formula & space group & system & method & remark & result \\
\hline
orthorhombic ZnCd$_2$S$_2$Te(100) slab & #44 & 8.3 Å film & hybrid DFT (HSE06) & - & calculated band gap 2.31 eV \\
monoclinic Zn$_4$HgS$_2$Te$_3$ & #8 & - & HISS+SOC & - & calculated band gap 1.51 eV \\
hexagonal Al$_3$PdY$_3$Si$_2$(10$\bar{1}$0) slab & #189 & 5.9 Å film & HSEsol & doubtful: it includes the strain energy of another functional's geometry & surface energy 1.46 J/m² \\
tetragonal copper(II) aluminate (CuAl$_2$O$_4$) & #141 & substitutional Mg impurity at the Cu site (Mg$_{\mathrm{Cu}}$), 1 in 4 & DFT (r2SCAN) & doubtful: the cells may differ in a second way, such as a distortion that only some of them made, so their differences needn't come from the stated change & density of states within about 0.4 eV of the Fermi level 0.110 states/eV per atom \\